With DFT (r2SCAN), we obtain for Pd at the Σ13 (431)[-111] symmetric tilt grain boundary in fcc Cu (substituting on the most compressed Cu site, one solute atom per 0.98 nm²) (remark: this method missed its lab check) a dopant or impurity segregation energy, bulk Cu substitutional site as zero (negative if trapped) of 0.06 eV.
With DFT (r2SCAN), we obtain for Bi at the coincidence interface of Cu(111) with Ta-terminated rock-salt TaN(111) (one solute atom per 0.72 nm², matched at 13:9 surface cells, rotated by 13.9°, TaN strained by -2.3% and -2.3%) (remark: not checked against measurements; an idealized interface, with no sites tried inside the TaN; the partner has distorted) an E_seg at the most favorable segregation site, relative to a substitutional site in bulk Cu (negative if bound) of -0.38 eV.
Calculations on Al segregated to the coincidence interface between Cu(111) and W(110) (most open Cu lattice site, one substitutional solute per 1.11 nm² of interface, 10:8 surface-cell coincidence, 5.3° rotation between lattices, W strain -0.3% / -2.3%) with DFT (r2SCAN) (remark: not checked against measurements; an idealized interface, with no sites tried inside the W) yield a dopant or impurity segregation energy, bulk Cu substitutional site as zero (negative if trapped) of -0.15 eV.
With r2SCAN+rVV10, we obtain for S at the coincidence interface of Cu(111) with two sheets of 2H-MoS2 (most open Cu site substituted (one solute per 1.04 nm²), 19:12 commensurate cells, misorientation 6.6°, MoS2 strains -0.2% and -0.2%) (remark: not checked against measurements; an idealized interface, with no sites tried inside the MoS2) a dopant or impurity segregation energy, bulk Cu substitutional site as zero (negative if trapped) of -1.03 eV.